Computed values

| Compound | Case | Functional | Remark | H − H(separated reactants) at 298 K [kJ mol⁻¹] |
|---|---|---|---|---|
| reactant complex of the gas-phase ligand exchange MoH2(EtCp)2 + AlH3 → MoH3(EtCp) + AlH2(EtCp) | S = 0 | PBE0-D3(BJ)//ωB97X-D3(BJ) | not checked against measurements | -111.1 |
| the reactant complex of the gas-phase protolysis In(CH3O)2Cl + CH3OH → In(CH3O)3 + HCl | singlet | ωB97M-V//ωB97X-D3(BJ) | not checked against measurements | -84.0 |
| product complex of the gas-phase silylation Ir(EtCp)(CO)2 + SiH4 → Ir(SiH3)(CO)2 + EtCpH | singlet; EtCpH: 1-ethylcyclopentadiene | PBE0-D3(BJ)//ωB97X-D3(BJ) | not checked against measurements | -37.6 |
| the reactant complex of the gas-phase protolysis Cu(iPr-amd) + (CH3)2NNH2 → Cu(CH3N(CH3)NH) + HiPr-amd | singlet; HiPr-amd: N,N'-diisopropylacetamidine, iPr-amd: N,N'-diisopropylacetamidinate | PW6B95-D3(BJ)//ωB97X-D3(BJ) | not checked against measurements | -123.4 |
| Ti(CH$_{3}$)$_{2}$Br$_{2}$···Al(CH$_{3}$)$_{2}$Br product complex formed by gas-phase ligand exchange between Ti(CH$_{3}$)Br$_{3}$ and Al(CH$_{3}$)$_{3}$ | S = 0 | r2SCAN-D4//ωB97X-D3(BJ) | not checked against measurements | -48.1 |
| precursor complex for the gas-phase Ta(CH$_{3}$)$_{3}$Cl$_{2}$ + SiCl$_{2}$ → Ta(SiCl$_{3}$)(CH$_{3}$)$_{3}$Cl insertion | S = 0 | PW6B95-D3(BJ)//ωB97X-D3(BJ) | not checked against measurements | -20.6 |
| intermediate of the gas-phase ligand exchange Hf(N(CH3)2)3Cp + AlH3 → HfH(N(CH3)2)3 + AlH2Cp | singlet state, old and new bonds both present | PBE0-D3(BJ)//ωB97X-D3(BJ) | not checked against measurements | -34.2 |
| the reactant complex of the gas-phase abstraction SiCl(CH3)3 + O → SiCl(CH2)(CH3)2 + OH | triplet | PBE0-D3(BJ)//ωB97X-D3(BJ) | not checked against measurements | -7.6 |
| SiH$_{3}$Br···AlH$_{2}$Br product complex formed by gas-phase ligand exchange between SiH$_{2}$Br$_{2}$ and AlH$_{3}$ | S = 0 | ωB97M-V//ωB97X-D3(BJ) | not checked against measurements | -111.6 |
| intermediate minimum on the potential energy surface for the gas-phase ligand exchange GaH(C$_{2}$H$_{5}$)$_{2}$ + BH$_{3}$ → GaH$_{2}$(C$_{2}$H$_{5}$) + BH$_{2}$CH$_{2}$CH$_{3}$ | singlet state, old and new bonds both present | PW6B95-D3(BJ)//ωB97X-D3(BJ) | not checked against measurements | -123.1 |
| the product complex of the gas-phase protolysis Hf(N(CH3)2)4 + HI → Hf(N(CH3)2)3I + HN(CH3)2 | singlet | PW6B95-D3(BJ)//ωB97X-D3(BJ) | not checked against measurements | -178.1 |
| gas-phase HfCl$_{4}$···In(CH$_{3}$)$_{3}$ adduct formed prior to ligand exchange to Hf(CH$_{3}$)Cl$_{3}$ and In(CH$_{3}$)$_{2}$Cl | S = 0 | ωB97M-V//ωB97X-D3(BJ) | not checked against measurements | -33.9 |
| complex of Sn(SiCl$_{3}$)Cl with HCl resulting from gas-phase silyl group transfer between SnCl$_{2}$ and SiHCl$_{3}$ | S = 0 | PW6B95-D3(BJ)//ωB97X-D3(BJ) | not checked against measurements | 83.8 |
| entrance-channel complex of the gas-phase In(CH$_{3}$)$_{2}$Cl + HCl → In(CH$_{3}$)Cl$_{2}$ + CH$_{4}$ protolysis | S = 0 | PW6B95-D3(BJ)//ωB97X-D3(BJ) | not checked against measurements | -29.2 |
| the reactant complex of the gas-phase oxidative addition Ir(hfac)(CO) + N2H4 → Ir(hfac)(NH2)2(CO) | singlet; hfac: hexafluoroacetylacetonate | PW6B95-D3(BJ)//ωB97X-D3(BJ) | not checked against measurements | -221.9 |
| reactant complex of the gas-phase ligand exchange WO2Cl2 + Al(N(CH3)2)3 → WO2(N(CH3)2)Cl + Al(N(CH3)2)2Cl | S = 0 | r2SCAN-D4//ωB97X-D3(BJ) | not checked against measurements | -162.9 |
| intermediate of the gas-phase ligand exchange Rh(C2H4)2(acac) + GeH4 → RhH(C2H4)2 + GeH3OC(CH3)(CHC(CH3)(O)) | singlet, whose only reacting bonds are the old Rh-O and the new Rh-H; acac: acetylacetonate | PW6B95-D3(BJ)//ωB97X-D3(BJ) | not checked against measurements | 4.8 |
| SiF(CH$_{2}$CH$_{3}$)$_{3}$···Zn(C$_{2}$H$_{5}$)F product complex formed by gas-phase ligand exchange between SiF$_{2}$(CH$_{2}$CH$_{3}$)$_{2}$ and Zn(C$_{2}$H$_{5}$)$_{2}$ | S = 0 | ωB97M-V//ωB97X-D3(BJ) | not checked against measurements | 0.5 |
| reactant complex of the gas-phase abstraction Ir(cod)Cp + OH → Ir(cyclo[CH2CH2CHCHCH2CHCHCH])Cp + H2O | doublet; cod: 1,5-cyclooctadiene | PBE0-D3(BJ)//ωB97X-D3(BJ) | not checked against measurements | -50.5 |
| reactant complex of the gas-phase abstraction Ir(MeCp)(chd) + Cl → Ir(cyclo[CH2CHCHCHCHCH])(MeCp) + HCl | doublet; chd: 1,3-cyclohexadiene | PW6B95-D3(BJ)//ωB97X-D3(BJ) | not checked against measurements | -154.3 |
| complex of Ga(SiCl$_{3}$)(CH$_{3}$)$_{2}$ with SiCl$_{3}$CH$_{3}$ resulting from gas-phase silyl group transfer between Ga(CH$_{3}$)$_{3}$ and Si$_{2}$Cl$_{6}$ | S = 0 | PBE0-D3(BJ)//ωB97X-D3(BJ) | not checked against measurements | -89.3 |
| reactant complex of the gas-phase ligand exchange Ga(CH3)3 + Si(CH3)3(N(CH3)2) → Ga(N(CH3)2)(CH3)2 + Si(CH3)4 | S = 0 | r2SCAN-D4//ωB97X-D3(BJ) | not checked against measurements | -73.6 |
| the reactant complex of the gas-phase abstraction Cu(P(CH3)3)(acac) + Cl → Cu(CH3C(O)CHC(CH2)O)(P(CH3)3) + HCl | doublet; acac: acetylacetonate | r2SCAN-D4//ωB97X-D3(BJ) | not checked against measurements | -251.7 |
| gas-phase YCl$_{3}$···SiH$_{2}$Cl$_{2}$ adduct formed prior to ligand exchange to YHCl$_{2}$ and SiHCl$_{3}$ | S = 0 | PW6B95-D3(BJ)//ωB97X-D3(BJ) | not checked against measurements | -64.8 |